Simulation summary

At the DFT-PBEsol level, the (100) surface plane of InTaO4 (indium tantalate) (space group Cmmm) (slab thickness = 10.1 Å) shows an E_vac − E_CBM of 6.44 eV.

At the DFT-PBEsol level, a Rb2LiAs(010) slab (space group Cmcm) (slab thickness = 16.4 Å) shows an E_vac − E_CBM of 2.47 eV.